First-principles data

With time-dependent LDA, we obtain for LiHCl2 (Pmn21) an energy loss at the strongest EEL peak by time-dependent density functional theory of 20.5 eV.